Simulation summary

crystal & symmetry & system & method & remark & result \\
\hline
Au5Zn2Al2 & C2/m & (110) surface, 8.2 Å film & r2SCAN meta-GGA & - & density of electronic states g(E) within roughly 0.2 eV on either side of the Fermi level 0.309 states/eV per atom \\
V8Mo & I4/mmm & (100) surface, 8.9 Å film & r2SCAN+SOC & - & density of electronic states g(E) within roughly 0.2 eV on either side of the Fermi level 1.093 states/eV per atom \\
MgSc5Ir4 & P4/mmm & (110) surface, 4.4 Å film & DFT (PBEsol) & doubtful & density of electronic states g(E) within roughly 0.2 eV on either side of the Fermi level 0.679 states/eV per atom \\
tetragonal V$_{2}$MoPd & P4/mmm & (110) face, 8.7 Å thick film & vdW-DF3-opt2 & - & density of electronic states g(E) within roughly 0.2 eV on either side of the Fermi level 0.986 states/eV per atom \\
rhombohedral Ta$_{3}$TiC$_{4}$ & R-3m & (11-20) face, 6.2 Å thick film & HSE06 hybrid DFT & - & density of electronic states g(E) within roughly 0.2 eV on either side of the Fermi level 0.338 states/eV per atom \\
La3PtTe2 & I4/mmm & (100) surface, 4.5 Å film & HSE06 hybrid DFT & doubtful & density of electronic states g(E) within roughly 0.2 eV on either side of the Fermi level 0.796 states/eV per atom \\
hexagonal Au$_{3}$Ag$_{3}$Al$_{2}$ & P-62m & (10-10) face, 18.8 Å thick film & DFT (PBEsol) & - & density of electronic states g(E) within roughly 0.2 eV on either side of the Fermi level 0.282 states/eV per atom \\
Ti6Al2C & - & (111) film, about 14 Å thick (on the ordered crystal's own axes) & DFT (PBEsol) & - & density of electronic states g(E) within roughly 0.2 eV on either side of the Fermi level 1.275 states/eV per atom; spin polarisation in the vicinity of the Fermi level 17.97 %; maximum atom-resolved spin moment 0.297 μ_B \\
tetragonal Ta$_{4}$NiP & P4/mcc & (101) face, 5.7 Å thick film & r2SCAN meta-GGA & - & density of electronic states g(E) within roughly 0.2 eV on either side of the Fermi level 0.951 states/eV per atom \\
orthorhombic CoPd$_{2}$Ni$_{5}$ & Immm & (001) face, 15.0 Å thick film & r2SCAN meta-GGA & - & density of electronic states g(E) within roughly 0.2 eV on either side of the Fermi level 1.050 states/eV per atom; spin polarisation in the vicinity of the Fermi level -73.12 %; maximum atom-resolved spin moment 1.995 μ_B \\
PtPd6Au2 & C2/m & - & r2SCAN+SOC & - & density of electronic states g(E) within roughly 0.2 eV on either side of the Fermi level 1.353 states/eV per atom \\
TaCoNi2 & I-4m2 & (100) surface, 7.2 Å film & HSE06 hybrid DFT & - & density of electronic states g(E) within roughly 0.2 eV on either side of the Fermi level 0.555 states/eV per atom \\
Mg2Rh & I4/mmm & (110) surface, 8.9 Å film & rVV10 & doubtful & density of electronic states g(E) within roughly 0.2 eV on either side of the Fermi level 0.487 states/eV per atom \\
BaRhTeO$_{6}$ & - & (11-20) slab, roughly 8 angstroms thick, using the ordered phase's crystallographic axes & DFT (PBEsol) & - & density of electronic states g(E) within roughly 0.2 eV on either side of the Fermi level 0.219 states/eV per atom; spin polarisation in the vicinity of the Fermi level -88.12 %; maximum atom-resolved spin moment 0.566 μ_B \\
hexagonal TaCu$_{2}$ & P6/mmm & (11-20) face, 8.4 Å thick film & r2SCAN meta-GGA & - & density of electronic states g(E) within roughly 0.2 eV on either side of the Fermi level 0.816 states/eV per atom \\
SrSn$_{2}$Ge$_{2}$ & - & (11-20) slab, ≈10-Å-thick layer with the outermost Sn substituted by In, indices in the ordered crystal's lattice basis & r2SCAN meta-GGA & - & density of electronic states g(E) within roughly 0.2 eV on either side of the Fermi level 0.412 states/eV per atom \\
tetragonal Ru$_{5}$Pt$_{4}$ & I4/mmm & - & DFT-LDA & - & density of electronic states g(E) within roughly 0.2 eV on either side of the Fermi level 0.899 states/eV per atom \\
tetragonal Ta$_{3}$Te$_{2}$ & I4/mmm & two-dimensional structure, number of layers: 1 & r2SCAN+D3(BJ) & - & density of electronic states g(E) within roughly 0.2 eV on either side of the Fermi level 0.432 states/eV per atom \\
Hf2ZrNbN3 & R3m & (11-20) surface, 7.9 Å film & HSE06 hybrid DFT & - & density of electronic states g(E) within roughly 0.2 eV on either side of the Fermi level 0.371 states/eV per atom \\
tetragonal Ti$_{2}$Al$_{3}$ & I4/mmm & (100) face, 8.3 Å thick film & TASK & - & density of electronic states g(E) within roughly 0.2 eV on either side of the Fermi level 0.593 states/eV per atom \\
MoAlSb & - & (100) slab, approximately 9 Å thick, with In on the outermost Al sites & DFT (PBEsol) & - & density of electronic states g(E) within roughly 0.2 eV on either side of the Fermi level 0.716 states/eV per atom \\
Y2IrNi & P21/m & - & DFT (PBEsol) & - & density of electronic states g(E) within roughly 0.2 eV on either side of the Fermi level 0.594 states/eV per atom; G$_{H}$ 35.64 GPa; modulus of elasticity (Hill average) 95.44 GPa; VRH Poisson's ratio 0.339; longitudinal sound speed in the polycrystalline material 4.073 km/s; shear sound speed (polycrystalline) 2.010 km/s \\
monoclinic PdIn & C2/m & (100) face, 12.2 Å thick film & r2SCAN meta-GGA & - & density of electronic states g(E) within roughly 0.2 eV on either side of the Fermi level 0.452 states/eV per atom \\
ZrTaCSn & P-3m1 & (10-10) surface, 11.4 Å film & DFT (PBEsol) & - & density of electronic states g(E) within roughly 0.2 eV on either side of the Fermi level 0.624 states/eV per atom \\